Compound & Space group & System & Theory & Formation energy for E$_{F}$ in the middle of the band gap [eV] \\
\hline
AgMgGaSe$_{3}$ & #8 & Mg-site vanadium, in the growth regime where the defect forms most readily & r2SCAN+rVV10 with HSE06 band edges & 1.12 \\